Li4AgFeO4 (space group Aea2) | DFT (r2SCAN) | largest spin moment on one atom: 3.980 μB
NaLi3Ni4O8 (space group C2/m) | PBE+U | largest spin moment on one atom: 1.750 μB
LiNiAsO₄ (space group #62) | PBE+U | largest spin moment on one atom: 1.800 μB
Mn₂SnS₄ (space group #65) | hybrid DFT (HSE06) | largest spin moment on one atom: 4.403 μB
BaCa₂Fe₆O₁₂ (space group #174) | DFT (r2SCAN) | largest spin moment on one atom: 4.060 μB
MgCdCr₄Se₈ (space group #216), spins alternating (001) planes | DFT-PBEsol | largest spin moment on one atom: 2.708 μB | energy relative to the ferromagnetic start: 58.85 meV per Cr atom
AuCoPO₄ (space group #63) | DFT (r2SCAN) | largest spin moment on one atom: 2.730 μB
RbK2Mn2F7 (space group I4/mmm), +0.5% biaxial strain in the (001) plane | DFT (r2SCAN) (remark: not the ground state) | largest spin moment on one atom: 4.197 μB | energy relative to the unstrained cell: 0.246 meV/atom | mean in-plane stress, positive in tension: 0.512 GPa
KCoSi3O8 (space group P-1) | DFT (r2SCAN) | largest spin moment on one atom: 3.040 μB
Sr₃VMnO₈ (space group #160) | DFT-PBEsol | largest spin moment on one atom: 1.581 μB
KRb₃Ni₂O₄ (space group #38), -1.2% biaxial strain in the (001) plane | DFT (r2SCAN) | largest spin moment on one atom: 1.280 μB
K₂NiTe₂O₆ (space group #166) | PBE+U | largest spin moment on one atom: 1.800 μB
CrNbO4 (space group I-4m2), -0.5% biaxial strain in the (110) plane | DFT (r2SCAN) | largest spin moment on one atom: 2.848 μB | energy relative to the unstrained cell: 0.489 meV/atom | mean in-plane stress, positive in tension: -1.091 GPa
TiHf₂NbO₈ (space group #3), +1.5% uniaxial strain along [010], other dimensions held | vdW-DF-cx | largest spin moment on one atom: 0.428 μB
CuIn₂GeO₆ (space group #187) | AM05 | largest spin moment on one atom: 0.000 μB
Hf₄Cr₅Mn₃ (space group #194) | DFT-PBE | largest spin moment on one atom: 0.890 μB